DFT results

formula; case; method; remark; base-10 logarithm of the reaction probability per incident gas molecule at 300 °C, if not blocked by the layer
HCOOH(ads) → HCOO(ads) + H(ads) on Ru(10-15) at a CO precoverage of 8.9 nm⁻²; A = 1.35 nm²; harmonic transition-state theory on r2SCAN+rVV10//rev-vdW-DF2; "the same calculation in rev-vdW-DF2 missed its lab check on clean surfaces' barriers; the search may have missed a lower arrangement of the layer; any barrier to entering the layer is left out"; 0.0